Computed values

Crystal; Symmetry; Functional; Result
Br₂ClCuK₂; Cmcm, orthorhombic; r2SCAN+rVV10; "electron mass (along a) 0.34 m_e; electron mass (along b) 0.51 m_e; electron mass (along c) 0.57 m_e"
Li2TlTaS4; I-42m; DFT (r2SCAN); "electron mass (in the ab plane) 0.96 m_e; electron mass (along c) 1.4 m_e"
HoK₂NdTe₄; P2/m, monoclinic; r2SCAN+rVV10; "electron mass (along b) 0.41 m_e; electron mass (at 2° from a) 0.47 m_e; electron mass (at 2° from the normal to the ab plane) 0.79 m_e"
ClF₄Fr; Immm, orthorhombic; DFT (r2SCAN); "electron mass (along a) 6.8 m_e; electron mass (along c) 23 m_e"
Br₂Cl₃Cs₆H; C2/m, monoclinic; r2SCAN+rVV10; "electron mass (along b) 0.56 m_e; electron mass (at 16° from a) 0.94 m_e; electron mass (at 16° from the normal to the ab plane) 1.2 m_e"
BaO₅PdTb₂; P4/mbm, tetragonal; DFT (r2SCAN); "electron mass (in the ab plane) 5.3 m_e; electron mass (along c) 1.9 m_e"
O₅Pd₂Rb₆; Cm, monoclinic; DFT (r2SCAN); "electron mass (at 5° from [101]) 2.4 m_e; electron mass (at 4° from [10−1]) 4.3 m_e; electron mass (along b) 30 m_e"
K₃S₆Th₂Tl; C2/m, monoclinic; r2SCAN+rVV10; "electron mass (along b) 0.68 m_e; electron mass (along c) 0.71 m_e"
RbTlS; P3m1; r2SCAN+rVV10; "electron mass (in the ab plane) 0.31 m_e; electron mass (along c) 0.33 m_e"
Ge₃SeTe₂; P3m1, trigonal; r2SCAN+rVV10; "electron mass (in the ab plane) 0.33 m_e; electron mass (along c) 0.10 m_e"
CrO₆SrTe; P312, trigonal; DFT (r2SCAN); "electron mass (in the ab plane) 41 m_e; electron mass (along c) 26 m_e"
C₁₆H₁₅FO₄; P-1, triclinic; r2SCAN+rVV10; electron mass (along a) 3.6 m_e
CoF₇Na₃; Cm, monoclinic; r2SCAN+U; "electron mass (at 18° from the normal to the bc plane) 8.3 m_e; electron mass (along b) 40 m_e"
Ca₂O₇SrTi₂; I4/mmm, tetragonal; DFT (r2SCAN); electron mass (in the ab plane) 0.44 m_e
Na₂O₈PbSe₂; R-3m, rhombohedral; DFT (r2SCAN); "electron mass (in the ab plane) 0.46 m_e; electron mass (along c) 2.0 m_e"
Bi₂K₃Rb₃; P3m1, trigonal; r2SCAN+rVV10; "electron mass (in the ab plane) 0.14 m_e; electron mass (along c) 0.085 m_e"
Na3Cu3P2; R-3m; DFT (r2SCAN); "electron mass (in the ab plane) 0.21 m_e; electron mass (along c) 0.91 m_e"
CuInNpSe₃; Cmcm, orthorhombic; r2SCAN+rVV10; "electron mass (along c) 2.5 m_e; electron mass (along a) 2.8 m_e; electron mass (along b) 4.1 m_e"
Br₈CrNa₃Rb₃; C2/m, monoclinic; r2SCAN+U+rVV10; "electron mass (along b) 2.5 m_e; electron mass (along c) 10 m_e"
GeMgSb₂; I-42d, tetragonal; r2SCAN+rVV10; "electron mass (in the ab plane) 0.26 m_e; electron mass (along c) 0.25 m_e"
Mg₁₄MnO₁₆Zn; Pmmm, orthorhombic; r2SCAN+U; "electron mass (along a) 0.37 m_e; electron mass (along b) 0.37 m_e; electron mass (along c) 0.39 m_e"
AlLiMnO₄; Imma, orthorhombic; r2SCAN+U; "electron mass (along b) 1.0 m_e; electron mass (along a) 1.6 m_e; electron mass (along c) 5.0 m_e"
Ba₂CaO₈P₂; C2/m, monoclinic; DFT (r2SCAN); "electron mass (at 9° from c) 0.65 m_e; electron mass (along b) 0.67 m_e; electron mass (at 9° from the normal to the bc plane) 0.85 m_e"
C₁₈H₁₈N₂S₂; Cc, monoclinic; r2SCAN+rVV10; "electron mass (along b) 2.0 m_e; electron mass (along c) 2.4 m_e"
C₁₃H₁₃F₂NO₅; P-1, triclinic; r2SCAN+rVV10; "electron mass (at 4° from a) 5.5 m_e; electron mass (at 10° from the normal to the ac plane) 17 m_e"
NPSr₂Zn; P2₁/m, monoclinic; DFT (r2SCAN); "electron mass (at 18° from [101]) 0.63 m_e; electron mass (along b) 0.69 m_e; electron mass (at 5° from [10−1]) 1.9 m_e"
NaLiTiS3; P21/m; DFT (r2SCAN); "electron mass (along b) 0.68 m_e; electron mass (at 18° from c) 5.7 m_e; electron mass (at 18° from the normal to the bc plane) 20 m_e"
AlKSb₄; Pnma, orthorhombic; r2SCAN+rVV10; "electron mass (along b) 0.088 m_e; electron mass (along a) 0.13 m_e; electron mass (along c) 3.5 m_e"
Ca5Al6O14; Cmc21; DFT (r2SCAN); "electron mass (along b) 0.44 m_e; electron mass (along a) 0.45 m_e; electron mass (along c) 0.48 m_e"
K2Ag4S3; C2/m; DFT (r2SCAN); "electron mass (along b) 0.24 m_e; electron mass (at 16° from [10−1]) 0.37 m_e; electron mass (at 9° from [101]) 0.51 m_e"
Cl₂S₂SmY; Pmm2, orthorhombic; r2SCAN+rVV10; "electron mass (along a) 0.73 m_e; electron mass (along c) 0.89 m_e; electron mass (along b) 1.6 m_e"
Br₆Cs₂RbTi; Pmmn, orthorhombic; r2SCAN+U+rVV10; "electron mass (along a) 1.9 m_e; electron mass (along c) 6.2 m_e; electron mass (along b) 18 m_e"